DFT results

Al2Am6SiS14 (P3) by r²SCAN → abs(m_spin) on Am (SOC) 5.66 Bohr magnetons, total spin moment (SOC included) 35.04 μB per formula unit
TiNiRhIn intermetallic (F-43m, No. 216) by r²SCAN → Drude plasma energy ħΩ_p 1.48 eV, r.m.s. Fermi speed 1.86 ×10⁵ m/s, ρ_0 × λ 45.5 ×10⁻¹⁶ Ω m²
Rb2Tm2PuS6 (C2/m) by r²SCAN+rVV10 → formation enthalpy -2.07 eV atom⁻¹
K2ScPaTe4 (potassium scandium protactinium telluride) (P2/m, No. 10) by r²SCAN+rVV10 → formation enthalpy -1.30 eV atom⁻¹